Simulation summary

* CuIrPt2Ni4Al8 in C2/m: mBEEF (remark: doubtful: it includes the strain energy of another functional's geometry) ΔE_f -0.9 eV/atom
* HgZn5Se3Te3 in Cm, I substituting for Te (site 2 of 3), 1 in 9: PBEsol theoretical largest energy gap near the Fermi level 0.504 eV, theoretical E_LUMO − E_HOMO 0.000 eV
* Zr-Ti-Ga compound Zr2TiGa2 in P4/mbm, (1 0 1) slab, 9.9 Å thin film: r2SCAN (remark: doubtful) surface energy per unit area 2.1 J/m2
* Y-Sc-In compound Y5Sc4In4 in I4/m, (1 0 1) slab, 4.4 Å thin film: PBEsol surface energy per unit area 1.3 J/m2
* Pd-In compound PdIn2 in Fm-3m, (1 1 1) slab, 14.7 Å thin film: LDA theoretical band gap E_g 0.0 eV
* V5Se2S2 in C2/m, neutral sulfur-on-selenium antisite defect, 27-atom simulation cell: PBEsol electronic density of states near the Fermi level (within about 0.4 eV) 0.671 states/eV per atom
* Ac2CoSnO6 in C2/m, neutral Co-on-Ac antisite, 30-atom cell: r2SCAN (remark: not the ground state) total spin magnetic moment of the cell 13 μ_B, max. atomic spin moment m_s 2.784 μ_B
* In2GeSTe2 in P3m1, (11-20) slab, 8.3 Å thin film: PET-OMAD-S (machine-learned potential) surface energy per unit area 0.3 J/m2
* Cd6S2SeTe3 in Cm, neutral Cu interstitial, 36-atom cell, from the pure elements: MACE-MPA-0 (machine-learned potential) formation enthalpy 1.1 eV
* Cs2BaCdAs2 (cesium barium cadmium arsenide) in P-4m2: PBEsol+D3 atomic volume 36 Å3/atom
* BaAg2VSe3S in P1: r2SCAN (remark: doubtful: it includes the strain energy of another functional's geometry) enthalpy of mixing ΔH_mix from the I222 end members BaAg2VS4 and BaAg2VSe4 3.155 meV atom⁻¹
* GeSi13 in C2, neutral Si vacancy (site 5 of 7), 56-atom cell, Ge-rich: PET-OMat-S (machine-learned potential) formation enthalpy 3.6 eV
* Fe2Co8Ni5Pd in Cm: PET-OMat-S (machine-learned potential) K_0 162 GPa
* MgPt3O6 (magnesium platinum oxide) in Cmmm, scandium replacing magnesium, substituted fraction x = 1/4: PBEsol ΔE_sub -1.8 eV
* TiV2Se6 (titanium vanadium selenide), neutral vanadium vacancy in a sheet, 27-atom simulation cell: r2SCAN workfunction 5.8 eV
* Pd2B (palladium boride) in Pnnm, lithium replacing palladium, substituted fraction x = 1/16: r2SCAN+SOC (remark: doubtful: it includes the strain energy of another functional's geometry) ΔE_sub 0.4 eV
* Li-Cd-Tl compound Li2CdTl in F-43m, (1 1 0) slab, 4.8 Å thin film: PBEsol average nearest-neighbor distance 2.864 Å, slab thickness between the outermost nuclei 2.580 Å, minimum distance between any two atoms 2.856 Å
* LaYAsSb in R3m, (11-20) surface, 10.8 Å film: r2SCAN+SOC electronic density of states near the Fermi level (within about 0.2 eV) 0.272 states/eV per atom
* Pb2Sn4S3Se3 in P3m1: HSE06 theoretical E_LUMO − E_HOMO 0.091 eV
* InGaAl8As8Sb2 in C2: PBEsol electron effective mass 0.11 m_0
* TaAg in Pm-3m: RPA@r2SCAN ΔE_mix vs. Im-3m Ta and Im-3m Ag 596.0 meV atom⁻¹
* La2Au4GaSi3 (lanthanum gold gallium silicide) in C222: HSE06 electronic density of states near the Fermi level (within about 0.4 eV) 0.290 states/eV per atom
* Ni2SnSb (nickel tin antimonide) in Pmmn: SevenNet-0 (machine-learned potential) K_0 116 GPa
* YInAl2N4 in I-4, neutral Y vacancy, 40-atom cell, from the pure elements: TM (remark: doubtful: it includes the strain energy of another functional's geometry) formation enthalpy 8.2 eV
* Sr2TaTiNi2As4 in C222: r2SCAN+rVV10 electronic density of states near the Fermi level (within about 0.4 eV) 0.577 states/eV per atom, enthalpy of mixing ΔH_mix from the I-4m2 end members SrTaNiAs2 and SrTiNiAs2 -4.051 meV atom⁻¹
* BaSc2As2 (barium scandium arsenide) in I4/mmm, (1 0 1) slab, 12.5 Å thin film: PBEsol theoretical band gap E_g 0.0 eV
* GaBiTe2 in R-3m, (10-10) surface, 5.1 Å film: HSE06 theoretical E_g (direct) 0.404 eV
* Sc3AlN2 (scandium aluminum nitride) in P63/mmc, neutral aluminum vacancy, 48-atom supercell, referenced to the pure elements: PET-OMat-S (machine-learned potential) formation enthalpy 1.8 eV
* Sc-Zr-Ag compound Sc6Zr2Ag in P-62m, (10-10) slab, 21.8 Å thin film: HSE06 (remark: doubtful: it includes the strain energy of another functional's geometry) surface energy per unit area 1.6 J/m2
* Ti2NbSi6 in C222: r2SCAN atomic volume 14 Å3/atom
* Cs3H2F in P-3m1, neutral Cs vacancy (next to 6 H), 24-atom cell, from the pure elements: HSE06 (remark: doubtful: it includes the strain energy of another functional's geometry) formation enthalpy 3.3 eV
* MgCdS2 (magnesium cadmium sulfide) in P3m1, indium replacing cadmium (site 2 of 3), substituted fraction x = 1/9: HSE06 (remark: doubtful: it includes the strain energy of another functional's geometry) ΔE_sub 1.4 eV